Relaxed structures from a DFT study of the reaction O-H* + Zr(OtBu)4 → O-Zr(OtBu)3* + tBuOH (first ligand exchange) on hydroxylated monoclinic ZrO2(-111), with 4.5 bridging OH per nm²

They can include metastable forms, forms that only their symmetry keeps from distorting, and reference structures, such as a clean host or a free molecule. Many lattices were held, and may come from another functional. Learned potentials proposed many of the starting structures, and made any amorphous part.

A slab (12 C, 38 H, 81 O and 37 Zr atoms), relaxed in r2SCAN+rVV10 with the first 45 atoms held:
168
Lattice="11.9703 0 0 -4.9808 11.1149 0 0 0 30" pbc="T T F"
H 0.136 2.003 6.001
H 6.455 5.707 6.001
H 0.808 9.414 6
H 7.439 2.711 6.131
H 1.79 6.416 6.131
H -3.862 10.115 6.135
O -0.314 2.757 6.399
O 6.005 6.461 6.4
O 0.357 10.167 6.4
O 7.946 3.331 6.665
O 2.297 7.037 6.664
O -3.355 10.739 6.665
O 10.665 0.424 7.316
O 5.014 4.129 7.315
O -0.636 7.834 7.316
O 4.149 0.677 7.63
O 8.146 0.699 7.563
Zr 9.684 2.355 7.648
O -1.501 4.382 7.631
O 2.496 4.404 7.561
Zr 4.033 6.059 7.648
O -3.155 8.109 7.562
O 4.819 8.087 7.63
Zr -1.617 9.764 7.648
Zr 3.741 2.632 8.046
Zr -1.91 6.337 8.046
Zr 4.411 10.042 8.046
Zr 6.226 0.108 8.101
Zr 0.575 3.813 8.1
Zr 6.894 7.518 8.101
O 1.751 2.014 8.175
O 8.07 5.719 8.178
O 2.42 9.424 8.178
Zr 0.501 0.4 8.405
Zr 6.821 4.106 8.405
Zr 1.17 7.811 8.405
O 5.89 2.14 8.743
O 0.24 5.845 8.743
O 6.559 9.55 8.743
O -0.659 2.231 9.026
O 5.661 5.936 9.027
O 0.01 9.641 9.027
O 8.57 3.07 9.241
O 2.919 6.775 9.241
O -2.731 10.48 9.241
O 3.789 3.005 9.977
O -1.863 6.692 9.992
O 4.472 10.419 10.004
O 6.687 0.177 10.318
O 1.019 3.902 10.309
O 7.351 7.598 10.337
O 0.241 0.313 10.546
O 6.568 4.019 10.542
O 0.917 7.726 10.544
Zr 5.562 2.024 10.839
Zr -0.093 5.733 10.84
Zr 6.218 9.456 10.885
O 4.253 0.465 11.049
O 4.922 7.879 11.048
O -1.405 4.165 11.075
Zr -0.276 2.334 11.171
Zr 6.041 6.034 11.17
Zr 0.397 9.742 11.166
Zr -2.68 10.963 11.249
Zr 8.617 3.53 11.283
Zr 2.971 7.265 11.257
O 9.749 1.726 11.435
O 4.081 5.448 11.387
O -1.575 9.132 11.386
Zr 8.452 0.141 11.613
Zr 2.773 3.875 11.565
Zr -2.88 7.563 11.588
O 1.782 1.876 11.864
O 8.103 5.536 11.921
O 2.465 9.287 11.903
O 7.302 1.975 12.076
O 1.646 5.703 12.104
O -3.995 9.41 12.124
O 4.551 2.976 12.39
O -1.096 6.627 12.429
O 5.245 10.328 12.512
O -0.228 2.777 13.212
O 6.075 6.461 13.203
O 0.414 10.105 13.188
O 3.304 7.346 13.399
O -2.34 11.067 13.392
O 8.938 3.595 13.542
O 8.153 0.048 13.73
O 2.437 3.736 13.665
O -3.231 7.436 13.684
Zr 1.534 1.766 14.016
Zr 2.163 9.181 14.041
Zr 7.815 5.446 14.057
Zr 7.625 2.004 14.347
Zr 4.543 3.233 14.348
Zr 2.133 5.783 14.319
Zr -3.55 9.485 14.307
O 0.258 0.174 14.372
O 5.649 1.402 14.404
Zr -1.074 6.971 14.364
O 0.938 7.581 14.399
O 6.566 3.837 14.466
Zr 5.272 10.652 14.544
O 0.165 5.18 14.703
Zr -1.232 3.63 14.804
O 4.165 5.218 14.759
Zr 4.95 7.223 14.774
O -1.495 8.907 14.775
O 6.474 8.876 14.755
Zr -0.702 10.945 14.766
O 9.786 1.643 15.117
O -2.348 5.47 15.128
O 3.977 9.119 15.116
O 3.297 1.759 15.154
O 0.536 2.642 15.714
O 6.687 6.284 15.768
O 1.089 10.122 15.753
O -2.608 10.531 16.038
O 3.012 6.797 16.059
H 1.594 10.864 16.136
O 7.495 1.58 16.341
H 1.968 0.207 16.412
H 0.301 2.056 16.441
H 7.202 6.833 16.368
H 2.536 7.55 16.432
H -0.662 6.023 16.991
H 6.393 8.487 17.002
O 5.377 10.995 17.034
O 10.232 3.427 17.064
Zr 9.201 1.605 17.229
H 0.528 4.78 17.414
H 8.921 5.688 17.497
H 7.654 9.612 17.513
H 4.023 8.798 17.681
C -0.348 5.328 17.769
C 6.729 9.117 17.821
C -1.478 4.38 18.148
C 5.648 10.124 18.173
H 5.864 1.24 18.341
C 9.207 5.153 18.404
C 4.361 9.39 18.535
H -0.065 5.916 18.646
H 8.397 4.475 18.682
H 6.941 8.49 18.693
H 3.574 10.101 18.797
H 0.073 0.4 19.033
O 8.389 1.564 19.019
H 1.478 10.814 18.978
H -0.13 3.028 19.168
H -2.623 5.873 19.217
C 6.158 0.715 19.253
C 6.157 10.976 19.334
H 6.497 3.403 19.42
C -1.043 3.593 19.382
H 4.519 8.722 19.387
H 10.386 0.575 19.677
H 10.145 2.907 19.714
H 5.292 0.645 19.918
C 7.302 1.462 19.933
H -0.827 4.279 20.205
H 6.417 10.339 20.185
C 6.85 2.87 20.308
H 7.676 3.433 20.752
H 3.146 10.825 20.913
H 6.031 2.831 21.032
C 7.789 0.716 21.173
H 8.623 1.253 21.634
H 6.986 0.627 21.911

A slab (12 C, 38 H, 81 O and 37 Zr atoms), relaxed in r2SCAN+rVV10 with the first 45 atoms held:
168
Lattice="11.9703 0 0 -4.9808 11.1149 0 0 0 30" pbc="T T F"
H 0.136 2.003 6.001
H 6.455 5.707 6.001
H 0.808 9.414 6
H 7.439 2.711 6.131
H 1.79 6.416 6.131
H -3.862 10.115 6.135
O -0.314 2.757 6.399
O 6.005 6.461 6.4
O 0.357 10.167 6.4
O 7.946 3.331 6.665
O 2.297 7.037 6.664
O -3.355 10.739 6.665
O 10.665 0.424 7.316
O 5.014 4.129 7.315
O -0.636 7.834 7.316
O 4.149 0.677 7.63
O 8.146 0.699 7.563
Zr 9.684 2.355 7.648
O -1.501 4.382 7.631
O 2.496 4.404 7.561
Zr 4.033 6.059 7.648
O -3.155 8.109 7.562
O 4.819 8.087 7.63
Zr -1.617 9.764 7.648
Zr 3.741 2.632 8.046
Zr -1.91 6.337 8.046
Zr 4.411 10.042 8.046
Zr 6.226 0.108 8.101
Zr 0.575 3.813 8.1
Zr 6.894 7.518 8.101
O 1.751 2.014 8.175
O 8.07 5.719 8.178
O 2.42 9.424 8.178
Zr 0.501 0.4 8.405
Zr 6.821 4.106 8.405
Zr 1.17 7.811 8.405
O 5.89 2.14 8.743
O 0.24 5.845 8.743
O 6.559 9.55 8.743
O -0.659 2.231 9.026
O 5.661 5.936 9.027
O 0.01 9.641 9.027
O 8.57 3.07 9.241
O 2.919 6.775 9.241
O -2.731 10.48 9.241
O 3.787 3.004 9.978
O -1.866 6.688 9.994
O 4.475 10.417 10.005
O 6.686 0.178 10.316
O 1.017 3.901 10.309
O 7.354 7.598 10.338
O 0.242 0.312 10.548
O 6.57 4.022 10.54
O 0.915 7.724 10.543
Zr 5.56 2.025 10.838
Zr -0.093 5.732 10.84
Zr 6.221 9.454 10.886
O 4.922 7.88 11.047
O 4.252 0.466 11.054
O -1.403 4.163 11.085
Zr -0.276 2.332 11.173
Zr 6.042 6.036 11.173
Zr 0.396 9.739 11.162
Zr 8.616 3.531 11.284
Zr 2.971 7.263 11.258
Zr -2.68 10.96 11.252
O 9.747 1.725 11.432
O 4.082 5.45 11.386
O -1.578 9.131 11.381
Zr 8.45 0.143 11.606
Zr 2.773 3.877 11.565
Zr -2.88 7.562 11.594
O 1.783 1.877 11.867
O 8.1 5.535 11.928
O 2.469 9.283 11.897
O 7.301 1.98 12.073
O 1.646 5.701 12.103
O -3.997 9.405 12.137
O 4.564 2.997 12.385
O -1.096 6.627 12.429
O 5.255 10.335 12.514
O -0.236 2.753 13.22
O 6.081 6.479 13.204
O 0.412 10.093 13.178
O 3.308 7.334 13.401
O -2.348 11.065 13.392
O 8.922 3.589 13.545
O 8.149 0.049 13.712
O 2.444 3.736 13.663
O -3.234 7.425 13.692
Zr 1.533 1.761 14.021
Zr 2.16 9.175 14.032
Zr 7.82 5.456 14.068
Zr 7.624 1.996 14.342
Zr 4.544 3.229 14.345
Zr 2.138 5.779 14.327
Zr -3.544 9.474 14.325
O 0.265 0.166 14.418
O 5.644 1.401 14.366
Zr -1.07 6.958 14.367
O 0.94 7.572 14.402
Zr 5.268 10.654 14.534
O 6.575 3.836 14.556
O 0.17 5.166 14.699
Zr -1.235 3.617 14.815
O 4.173 5.211 14.793
Zr 4.955 7.238 14.782
O -1.489 8.898 14.754
O 6.481 8.872 14.789
Zr -0.696 10.941 14.756
O 9.774 1.624 15.133
O -2.337 5.453 15.125
O 3.971 9.134 15.088
O 3.303 1.764 15.153
O 0.543 2.642 15.72
O 1.092 10.125 15.736
O 6.673 6.286 15.783
O -2.547 10.536 16.028
O 3.008 6.804 16.059
H 1.604 10.871 16.11
O 7.462 1.517 16.32
H 6.4 5.509 16.289
H 2.047 0.215 16.415
H 0.306 2.049 16.44
H 2.53 7.559 16.425
O 10.219 3.397 17.049
H -0.614 5.961 17.016
H 5.946 8.306 17.023
O 5.233 10.953 17.168
Zr 9.144 1.59 17.257
H 0.561 4.689 17.392
H -4.266 9.954 17.413
H 8.971 5.685 17.584
H 4.293 8.523 17.685
C -0.298 5.243 17.774
C 5.36 8.629 17.886
H 5.852 0.861 18.213
C -1.44 4.31 18.152
C 5.703 10.073 18.227
C 7.21 10.243 18.339
C 9.273 5.11 18.463
H 0.472 0.171 18.566
H 6.155 3.31 18.706
H 8.46 4.44 18.747
H 0.01 5.808 18.658
H 5.624 7.974 18.722
O 8.246 1.748 18.997
H -0.11 2.875 19.079
H 7.611 9.618 19.143
C 6.151 0.602 19.231
H 1.684 10.751 19.201
C -0.995 3.465 19.345
H -2.516 5.803 19.291
H 3.963 10.314 19.499
C 5.048 10.431 19.554
H 10.177 2.801 19.684
C 6.361 3.036 19.745
H 5.254 0.494 19.847
C 7.07 1.684 19.795
H 10.246 0.345 19.856
H 6.977 3.815 20.202
H -0.723 4.111 20.185
H 5.412 2.991 20.286
H 5.425 9.766 20.336
C 7.481 1.357 21.229
H 7.959 0.377 21.28
H 8.188 2.106 21.598
H 6.609 1.35 21.889

A slab (12 C, 38 H, 81 O and 37 Zr atoms), relaxed in r2SCAN+rVV10 with the first 45 atoms held:
168
Lattice="11.9703 0 0 -4.9808 11.1149 0 0 0 30" pbc="T T F"
H 0.136 2.003 6.001
H 6.455 5.707 6.001
H 0.808 9.414 6
H 7.439 2.71 6.131
H 1.79 6.416 6.131
H -3.862 10.115 6.135
O -0.314 2.757 6.399
O 6.005 6.461 6.4
O 0.357 10.167 6.4
O 7.946 3.331 6.665
O 2.297 7.037 6.664
O -3.355 10.739 6.665
O 10.665 0.424 7.316
O 5.014 4.129 7.315
O -0.636 7.834 7.316
O 4.15 0.677 7.63
O 8.146 0.699 7.563
Zr 9.684 2.355 7.648
O -1.501 4.382 7.631
O 2.496 4.404 7.561
Zr 4.033 6.059 7.648
O -3.154 8.109 7.562
O 4.819 8.087 7.63
Zr -1.617 9.764 7.648
Zr 3.741 2.632 8.046
Zr -1.91 6.337 8.046
Zr 4.411 10.042 8.046
Zr 6.226 0.108 8.101
Zr 0.575 3.813 8.1
Zr 6.894 7.518 8.101
O 1.75 2.014 8.175
O 8.07 5.719 8.178
O 2.42 9.424 8.178
Zr 0.501 0.4 8.405
Zr 6.821 4.106 8.405
Zr 1.17 7.811 8.405
O 5.89 2.14 8.743
O 0.24 5.845 8.743
O 6.559 9.55 8.743
O -0.659 2.231 9.026
O 5.661 5.936 9.027
O 0.01 9.641 9.027
O 8.57 3.07 9.241
O 2.919 6.775 9.241
O -2.731 10.48 9.24
O 3.79 3.006 9.978
O -1.862 6.692 9.994
O 4.471 10.424 10.002
O 6.688 0.179 10.317
O 1.019 3.902 10.31
O 7.353 7.596 10.337
O 0.241 0.314 10.547
O 6.57 4.019 10.542
O 0.916 7.727 10.544
Zr 5.566 2.022 10.838
Zr -0.093 5.734 10.841
Zr 6.215 9.458 10.888
O 4.253 0.466 11.047
O 4.919 7.878 11.036
O -1.404 4.164 11.081
Zr -0.277 2.334 11.172
Zr 6.042 6.036 11.163
Zr 0.396 9.745 11.168
Zr -2.68 10.961 11.25
Zr 8.615 3.528 11.287
Zr 2.97 7.267 11.255
O 9.75 1.727 11.44
O 4.079 5.449 11.389
O -1.572 9.13 11.387
Zr 8.454 0.141 11.617
Zr 2.774 3.876 11.564
Zr -2.879 7.563 11.589
O 1.783 1.877 11.864
O 8.105 5.538 11.921
O 2.461 9.289 11.905
O 7.299 1.977 12.083
O 1.643 5.703 12.106
O -3.991 9.407 12.121
O 4.562 2.982 12.391
O -1.092 6.622 12.438
O 5.23 10.317 12.503
O -0.226 2.779 13.221
O 6.084 6.471 13.19
O 0.412 10.118 13.19
O 3.311 7.342 13.394
O -2.325 11.066 13.388
O 8.919 3.599 13.542
O 8.156 0.055 13.736
O 2.443 3.742 13.663
O -3.228 7.437 13.687
Zr 1.531 1.756 14.012
Zr 2.162 9.188 14.039
Zr 7.82 5.46 14.054
O 0.251 0.163 14.306
Zr 4.547 3.235 14.345
Zr 2.141 5.787 14.317
Zr -3.557 9.481 14.312
O 5.65 1.411 14.43
Zr 7.634 2.007 14.368
Zr -1.066 6.978 14.374
O 0.941 7.583 14.378
O 6.576 3.846 14.554
Zr 5.273 10.65 14.552
O 6.465 8.863 14.725
Zr -1.227 3.632 14.812
O 0.191 5.185 14.784
O 4.17 5.214 14.789
Zr 4.954 7.242 14.758
O -1.496 8.909 14.795
Zr -0.707 10.95 14.77
O 9.802 1.655 15.097
O -2.334 5.461 15.098
O 3.967 9.12 15.108
O 3.288 1.785 15.163
O 0.512 2.555 15.728
O 6.657 6.297 15.778
O 1.085 10.119 15.753
O -2.634 10.567 16.014
O 3.007 6.803 16.061
H 1.598 10.851 16.145
H 6.378 5.51 16.263
H 1.902 0.23 16.374
O 7.549 1.572 16.358
H 1.016 3.046 16.383
H 2.533 7.561 16.426
O 5.387 10.93 16.936
H -0.951 6.162 16.998
H 6.525 8.366 17.016
O 10.208 3.473 17.051
Zr 9.281 1.584 17.207
H 8.681 5.652 17.448
H -4.24 9.604 17.395
H 0.359 5.08 17.504
H 4.137 8.698 17.719
C -0.598 5.514 17.8
C 6.831 9.1 17.757
C -1.635 4.449 18.135
C 5.733 10.097 18.089
C 8.974 5.098 18.343
H 5.938 1.069 18.357
C 4.479 9.35 18.527
H 8.22 4.336 18.554
H -0.432 6.139 18.681
H 7.095 8.56 18.671
H 0.137 0.464 18.812
H 3.677 10.049 18.771
O 8.459 1.499 18.994
H 1.619 10.669 18.988
H -0.201 3.22 19.192
H 9.002 5.792 19.189
C 6.263 11.02 19.188
C 6.267 0.558 19.266
H 6.474 3.249 19.44
C -1.161 3.71 19.385
H 4.682 8.735 19.409
H 10.482 0.602 19.546
H 10.082 2.96 19.703
H 5.417 0.459 19.946
C 7.394 1.351 19.924
H 6.592 10.433 20.05
H -1.021 4.415 20.208
C 6.887 2.737 20.314
H 7.698 3.343 20.726
H 3.329 10.753 20.891
H 6.098 2.658 21.067
C 7.932 0.628 21.157
H 8.75 1.201 21.603
H 7.146 0.505 21.907

A slab (12 C, 38 H, 81 O and 37 Zr atoms), relaxed in r2SCAN+rVV10 with the first 45 atoms held:
168
Lattice="11.9703 0 0 -4.9808 11.1149 0 0 0 30" pbc="T T F"
H 0.136 2.003 6.001
H 6.455 5.707 6.001
H 0.808 9.414 6
H 7.439 2.71 6.131
H 1.79 6.416 6.131
H -3.862 10.115 6.135
O -0.314 2.757 6.399
O 6.005 6.461 6.4
O 0.357 10.167 6.4
O 7.946 3.331 6.665
O 2.297 7.037 6.664
O -3.355 10.739 6.665
O 10.665 0.424 7.316
O 5.014 4.129 7.315
O -0.636 7.834 7.316
O 4.15 0.677 7.63
O 8.146 0.699 7.563
Zr 9.684 2.355 7.648
O -1.501 4.382 7.631
O 2.496 4.404 7.561
Zr 4.033 6.059 7.648
O -3.154 8.109 7.562
O 4.819 8.087 7.63
Zr -1.617 9.764 7.648
Zr 3.741 2.632 8.046
Zr -1.91 6.337 8.046
Zr 4.411 10.042 8.046
Zr 6.226 0.108 8.101
Zr 0.575 3.813 8.1
Zr 6.894 7.518 8.101
O 1.75 2.014 8.175
O 8.07 5.719 8.178
O 2.42 9.424 8.178
Zr 0.501 0.4 8.405
Zr 6.821 4.106 8.405
Zr 1.17 7.811 8.405
O 5.89 2.14 8.743
O 0.24 5.845 8.743
O 6.559 9.55 8.743
O -0.659 2.231 9.026
O 5.661 5.936 9.027
O 0.01 9.641 9.027
O 8.57 3.07 9.241
O 2.919 6.775 9.241
O -2.731 10.48 9.24
O 3.802 3.016 9.985
O -1.864 6.714 9.975
O 4.46 10.438 10.013
O 6.695 0.176 10.328
O 1.022 3.886 10.291
O 7.343 7.596 10.323
O 0.243 0.324 10.545
O 6.57 4.012 10.539
O 0.923 7.741 10.547
Zr -0.093 5.725 10.827
Zr 5.577 2.021 10.854
Zr 6.194 9.462 10.883
O 4.249 0.474 11.018
O 4.914 7.872 11.041
O -1.408 4.16 11.077
Zr 6.049 6.021 11.121
Zr -0.262 2.339 11.164
Zr 0.398 9.759 11.168
Zr -2.682 10.981 11.246
Zr 8.617 3.498 11.294
Zr 2.959 7.251 11.269
O 4.099 5.438 11.398
O -1.569 9.15 11.413
O 9.764 1.717 11.451
Zr 2.779 3.873 11.568
Zr -2.886 7.585 11.56
Zr 8.447 0.162 11.664
O 1.796 1.891 11.871
O 8.124 5.516 11.91
O 2.471 9.295 11.935
O 7.304 1.969 12.095
O 1.633 5.678 12.052
O -4.005 9.431 12.1
O 4.582 2.953 12.443
O -1.12 6.633 12.38
O 5.216 10.292 12.527
O 6.129 6.492 13.142
O -0.185 2.827 13.19
O 0.442 10.249 13.18
O 3.294 7.261 13.401
O -2.328 11.097 13.388
O 8.948 3.55 13.607
O -3.224 7.485 13.648
O 2.49 3.782 13.681
O 8.188 0.103 13.844
Zr 1.522 1.795 14.03
Zr 7.859 5.44 14.029
Zr 2.162 9.182 14.034
O 0.911 7.633 14.224
O 0.251 0.178 14.334
Zr -1.083 7.047 14.294
Zr -3.532 9.52 14.293
Zr 4.574 3.285 14.393
Zr 2.111 5.781 14.359
O 6.598 3.867 14.522
Zr 7.674 2.022 14.619
Zr 5.279 10.582 14.573
O 5.719 1.464 14.685
O 0.126 5.28 14.679
Zr 5.048 7.19 14.658
Zr -1.188 3.738 14.76
O 6.525 8.873 14.828
O -1.486 8.968 14.785
Zr -0.703 10.987 14.766
O 4.193 5.29 14.912
O -2.332 5.554 15.026
O 3.992 8.98 15.001
O 3.309 1.79 15.133
O 10.007 1.61 15.166
O 0.555 2.748 15.67
O 6.749 6.332 15.721
O 1.053 10.062 15.748
O -2.667 10.562 16.028
H 7.241 7.053 16.132
O 2.39 6.505 16.25
H 1.576 10.742 16.199
H 1.825 0.195 16.393
O 7.858 1.769 16.627
H 0.441 2.374 16.566
H 1.702 7.084 16.597
O 10.075 3.69 16.838
O 4.906 10.668 16.852
H 3.129 8.606 17.041
Zr 9.79 1.612 17.142
H -2.776 6.361 17.136
H 5.515 8.001 17.417
H 2.38 1.835 17.533
H 7.927 5.165 17.451
H -0.388 5.763 17.503
C 8.857 5.593 17.83
C 3.221 9.228 17.924
H 2.443 9.995 17.912
C 9.914 4.515 18.019
H 6.666 9.207 18.018
C 4.601 9.861 18.017
O -0.301 1.61 18.081
H 1.758 3.33 18.229
C 5.67 8.787 18.161
C -0.707 5.133 18.338
H -3.573 10.681 18.29
C 1.999 2.288 18.454
H 0.049 4.361 18.472
H 8.657 6.061 18.8
H 3.059 8.599 18.805
H 8.414 3.198 18.869
C 0.788 1.53 19.006
H 8.731 0.407 19.145
C 9.404 3.595 19.14
H 5.615 8.312 19.145
C 1.194 0.07 19.235
H 2.813 2.278 19.185
H -0.761 5.749 19.241
C 4.565 10.78 19.248
H 10.495 0.166 19.429
H 10.115 2.792 19.366
H 2.1 0.029 19.847
H -4.564 10.625 19.76
H 9.271 4.147 20.073
H 4.296 10.209 20.139
H 0.183 3.207 20.273
C 0.392 2.138 20.357
H -0.491 1.641 20.771
H 1.208 2.012 21.074
